Calculated properties

## Y2SiO4S [Pbcm], at 300 K
r2SCAN results
median MFP of heat-carrying phonons: 15 nm
median phonon group velocity (heat-carrying modes): 3.1 km s⁻¹
median τ_ph (heat carriers): 5.4 ps

## CuAlTeS [I212121], at 300 K
r2SCAN results
median MFP of heat-carrying phonons: 110 nm
median phonon group velocity (heat-carrying modes): 2.3 km s⁻¹
median τ_ph (heat carriers): 44 ps

## Mg3Se2S [Cc], at 300 K
r²SCAN+rVV10 results
median MFP of heat-carrying phonons: 130 nm
median phonon group velocity (heat-carrying modes): 2.7 km s⁻¹
median τ_ph (heat carriers): 45 ps

## YHfSbO6 [P-31c], at 600 K
r2SCAN results
median MFP of heat-carrying phonons: 29 nm
median phonon group velocity (heat-carrying modes): 2.9 km s⁻¹
median τ_ph (heat carriers): 7.5 ps

## ZrScCuSe4 [Imma], at 300 K
r2SCAN results
median MFP of heat-carrying phonons: 70 nm
median phonon group velocity (heat-carrying modes): 2.2 km s⁻¹
median τ_ph (heat carriers): 26 ps

## CoMnTiSi [F-43m], at 600 K
r2SCAN results
median MFP of heat-carrying phonons: 18 nm
median phonon group velocity (heat-carrying modes): 3.3 km s⁻¹
median τ_ph (heat carriers): 6.6 ps

## beta-cadmium monouranate, at 300 K
r2SCAN results
median MFP of heat-carrying phonons: 29 nm
median phonon group velocity (heat-carrying modes): 2.7 km s⁻¹
median τ_ph (heat carriers): 11 ps

## olivine-type GdNaGeO4, at 600 K
r2SCAN results
median MFP of heat-carrying phonons: 13 nm
median phonon group velocity (heat-carrying modes): 2.5 km s⁻¹
median τ_ph (heat carriers): 5.0 ps